Simulation summary

## amorphous InGaZnO4 quenched at 3 K/ps, O atom (bonded to 1 Ga and 2 Zn; to 2 Ga and 2 Zn without the defect; 2.87 Å from the defect) at an O vacancy (charge +2; the missing O was bonded to 1 In, 1 Ga and 1 Zn; nearest metals Ga at 2.2 Å, In at 2.3 Å, Zn at 2.3 Å, Zn at 2.7 Å and Zn at 3.2 Å)
DFT (r2SCAN) results
remark: such values missed their lab check; a learned potential made the glass
¹⁷O quadrupole coupling constant (C_Q): -4.00 MHz
EFG asymmetry parameter η: 0.78